Task: estimate the a mean-field microkinetic model on optB88-vdW//rev-vdW-DF2 (worse than guessing on published processes) result for thermally activated (plasma-free) ALD of WSi₂ on tetragonal WSi₂(112) with Si termination, half-cycles in the order WCl₆, SiH₃CH₃ (doses: 10 Pa for 2 s then 100 Pa for 10 s, with 5 s purges) (remark: this model missed its lab check; some by-products' volatility is assumed; saturation is unsure, as dense layers rebuild the surface; no growth of WSi2, with solid WCl4 favoured; that may be false, as this functional puts deposition too far uphill).
Answer: net Si growth per cycle (100 °C) 0.00 atoms/nm² and net W growth per cycle (100 °C) 0.00 atoms/nm²

Q: What does a mean-field microkinetic model on rev-vdW-DF2 (worse than guessing on published processes) give for thermal ALD of TiSi2 on Si-terminated C54-TiSi2(111) from Ti(N(CH3)2)3Cp, then SiH3N(CH3)2 (doses: 10 Pa for 2 s then 100 Pa for 10 s, with 5 s purges) (remark: this model missed its lab check; the model has no sink for the precursor's carbon, so any that stays limits growth; saturation is unsure, as dense layers rebuild the surface; no growth of TiSi2, with solid SiC favoured; that may be false, as this functional puts deposition too far uphill)?
A: The net Si growth per cycle (200 °C) is 0.00 atoms/nm², the net Ti growth per cycle (200 °C) is 0.00 atoms/nm², the net Si growth per cycle (300 °C) is 0.00 atoms/nm² and the net Ti growth per cycle (300 °C) is 0.00 atoms/nm².